Mg4IrCu3 (P4/mmm), neutral Ir vacancy, 32-atom cell, from the pure elements / rMS-RPBEl (remark: doubtful: it includes the strain energy of another functional's geometry) / formation enthalpy: 0.52 eV
Al3CuPt2 (P-4m2), neutral V_Al center (next to 5 Al, 1 Cu and 4 Pt), 24-atom cell, from the pure elements / r2SCAN / formation enthalpy: 2.66 eV
Sr2AgZn (Pm) / r2SCAN / mean density of states in a window of roughly ±0.4 eV centred on EF: 0.702 states/eV per atom
BiGaCsH (P3m1) / PBEsol / K0: 23 GPa